Simulation summary

compound; space group; measured; functional; result
PaS₂I; #59; -; r²SCAN+rVV10 shifted to the HSE06 gap; "index of refraction along a at a wavelength of 589 nm 3.28; real part of the refractive index for E ∥ b at 589 nm 3.27; refractive index along the c axis at 589 nm 3.85"
SrCu₂GaAl; #44; -; DFT-r2SCAN; "absolute value of eQV_zz/h at the gallium nucleus 15.2 MHz; highest ν_NQR(Ga) 7.60 MHz; EFG tensor eigenvalue Vzz for Al -0.58 ×10²¹ V/m²; asymmetry parameter η of the Al EFG tensor 0.31; absolute value of eQV_zz/h at the aluminum nucleus 2.06 MHz; highest ν_NQR(Al) 0.606 MHz"
Cs2TiI2Br4; I4/mmm; -; r²SCAN+rVV10; "absolute value of eQV_zz/h at the titanium nucleus 10.3 MHz; highest ν_NQR(Ti) 2.22 MHz; EFG tensor eigenvalue Vzz for I 31.1 ×10²¹ V/m²; asymmetry parameter η of the I EFG tensor 0.00; absolute value of eQV_zz/h at the iodine nucleus 518 MHz; highest ν_NQR(I) 155 MHz"
La₄NiGe; #15; -; DFT-r2SCAN; "5d-projected electron count per La site in the occupied bands 2.3; band center ε_5d − EF of occupied La states -1.49 eV; 4f-projected electron count per La site in the occupied bands 0.2; band center ε_4f − EF of occupied La states -1.29 eV; 3d-projected electron count per Ni site in the occupied bands 8.8; band center ε_3d − EF of occupied Ni states -2.22 eV"
BaIrSnGe₂; #107; -; DFT-r2SCAN; "ε2^inter(0.5 eV) 43; ε2^inter(0.75 eV) 44; ε2^inter(1 eV) 50; ε2^inter(1.25 eV) 36; ε2^inter(1.5 eV) 25; ε2^inter(2 eV) 11"
perovskite strontium plutonate; -; -; DFT-r2SCAN; enthalpy of formation -3.3 eV/atom
Na₂TiSnCl₈; #10; -; r²SCAN+rVV10; "hole effective mass along the b axis 0.21 m_e; effective mass of holes in the [101] direction 0.42 m_e"
Pt₂CoGe; #69; -; DFT-r2SCAN; "minimum Co–Ge interatomic distance 2.41 Å; minimum Pt–Ge interatomic distance 2.52 Å"
Eu3NbN4; Fmm2; -; DFT-r2SCAN; calculated energy gap Eg in the insulating spin channel 2.30 eV
Rb2BaNb2O7; C2/m; -; DFT-r2SCAN; "absolute value of eQV_zz/h at the barium nucleus 13.8 MHz; highest ν_NQR(Ba) 6.91 MHz; EFG tensor eigenvalue Vzz for Nb -8.49 ×10²¹ V/m²; asymmetry parameter η of the Nb EFG tensor 0.09; absolute value of eQV_zz/h at the niobium nucleus 65.7 MHz; highest ν_NQR(Nb) 10.9 MHz"
ScSeI; #59; -; r²SCAN+rVV10 shifted to the HSE06 gap; "index of refraction along a at a wavelength of 589 nm 2.83; real part of the refractive index for E ∥ b at 589 nm 2.84; refractive index along the c axis at 589 nm 2.59"
Cu₄Au; #71; -; DFT-r2SCAN; D(EF) 0.28 per eV per atom
Ti₅ZnIn₄; #123; -; DFT-r2SCAN; "EFG tensor eigenvalue Vzz for Zn -4.94 ×10²¹ V/m²; asymmetry parameter η of the Zn EFG tensor 0.00; absolute value of eQV_zz/h at the zinc nucleus 14.6 MHz; highest ν_NQR(Zn) 4.37 MHz"
La₂HgO₄; #12; -; DFT-r2SCAN; r²SCAN bandgap excluding SOC 2.81 eV
K₃Tl₂AgCl₆; #12; -; r²SCAN+rVV10; "hole effective mass at 2° from [10−1] 13 m_e; hole effective mass at 4° from [101] 28 m_e"
Li₇OF₅; #63; -; DFT-r2SCAN; calculated band gap 5.2 eV
RbBSe₃; #14; -; DFT-HSE06; "calculated smallest direct gap 2.62 eV; calculated electronic band gap Eg with SOC included 2.49 eV"
Ca₅Mo₂N₇; #2; -; r²SCAN shifted to the HSE06 gap; "long-wavelength refractive index 2.41; electronic part of the relative permittivity (εel) 5.83; n(589 nm) 2.59; static electronic birefringence 0.193; birefringence value (Δn) at λ = 589 nm 0.277; direct absorption onset at α = 1 μm⁻¹ 2.32 eV"
LiYSiO₄; #62; -; r²SCAN + SOC; "spin-orbit-induced spin splitting in the valence band 0.00 meV; valence-band linear Rashba/Dresselhaus spin-splitting coefficient 0.00 eV Å; spin splitting ΔCB 0.00 meV; spin-splitting parameter α of the conduction band 0.00 eV Å"
Ti4Cr2In5; P2/m; -; DFT-r2SCAN; "Fermi-level DOS projected onto Ti 3d orbitals (per eV per Ti atom) 0.70; Fermi-level DOS projected onto Cr 3d orbitals (per eV per Cr atom) 0.42; Fermi-level DOS projected onto In 5s orbitals (per eV per In atom) 0.022; Fermi-level DOS projected onto In 5p orbitals (per eV per In atom) 0.19"
MnNiIrGa; #119; -; DFT-r2SCAN; D(EF) 0.20 per eV per atom
NaUI₄Br₂; #5; -; r²SCAN+U; "average net Bader charge per Na atom 0.88 e; average net Bader charge per U atom 2.12 e; average net Bader charge per I atom -0.47 e; average net Bader charge per Br atom -0.57 e"
Fe₃(PO₄)₂(OH)₃; #60; density 3.31 g/cm³ (kryzhanovskite); r²SCAN+U; "formation energy relative to the convex hull 28 meV per atom; crystal density 3.62 g/cm3"
MgHfNiRh; #216; -; DFT-r2SCAN; enthalpy of formation -0.6 eV/atom
Ag5Ga4; I4/mmm; -; DFT-r2SCAN; "optical reflectivity R at 450 nm 83 %; optical reflectivity R at 550 nm 83 %; optical reflectivity R at 633 nm 83 %; optical reflectivity R at 650 nm 84 %"
HoAl₃C₃; #194; -; DFT-r2SCAN; enthalpy of formation -0.5 eV/atom
LiAgTiF₆; #163; -; DFT-r2SCAN; r²SCAN bandgap excluding SOC 2.57 eV
SrMgPd; #189; -; DFT-r2SCAN; "bare intraband plasma frequency ħω_p 3.90 eV; lowest-energy plasmon 7.57 eV; plasmonic quality factor −ε1/ε2 at 633 nm 1.5; fraction of incident sunlight absorbed by an opaque specimen 33 %; luminous transmittance of a 10 nm thick film 48 %; width of the energy range where the principal components of Re ε differ in sign 0.00 eV"
CaRhIO₆; #163; -; DFT-r2SCAN; "electron effective mass in the ab plane 1.3 m_e; electron effective mass along c 0.98 m_e"
K₂Ge₄O₇; #164; -; DFT-r2SCAN; "electron DOS mass mde 1.2 m_e; CB effective density of states at room temperature 3.5e+19 cm⁻³; energy offset of the second conduction band from the first 1.41 eV; effective mass of a hole (m*h) 2.6 m_e; mdh* 6.6 m_e; VB effective density of states at room temperature 4.3e+20 cm⁻³"
Y₂AuSi₃; #69; -; DFT-r2SCAN; "single-crystal elastic constant C44 63.0 GPa; single-crystal elastic constant C55 75.2 GPa; single-crystal elastic constant C66 58.3 GPa"
NiCu; #194; -; DFT-r2SCAN; "single-crystal elastic constant C11 316 GPa; single-crystal elastic constant C12 157 GPa; single-crystal elastic constant C13 110 GPa; single-crystal elastic constant C33 346 GPa; single-crystal elastic constant C44 55.9 GPa"